DFT results

formula; system; functional; remark; molybdenum 3d5/2 electron binding energy below the Fermi level after calibration against a single experimental peak [eV]; Mo 3d5/2 BE shift from the substrate signal [eV]; Mo 3d5/2 BE shift from the substrate line (initial-state part only) [eV]; final-state contribution to the Mo 3d5/2 core-level shift relative to the substrate peak [eV]
bare (110)-oriented molybdenum surface; "surface Mo atom (bonded to 10 Mo, and to Cl of the adsorbate; level with the adsorbate-free surface's top heavy atom; one of 4 alike) beside the adsorbed product of the step BCl3 → BCl2* + Cl*, adsorbate coverage of 0.89 per nm²"; r2SCAN ΔSCF on r2SCAN+rVV10 geometries; "its lab check passed, but had no case like this; the product may have lower forms"; 227.74; -0.16; 0.00; -0.16